Computed values

We ran r2SCAN+rVV10 on a film of cubic GaN(110) on SrMg2Bi2(10-11) and found that its W_sep is 1.37 J m⁻², its minimum distance across the interface d_min is 2.04 Å and its interfacial dipole is 1.07 eV.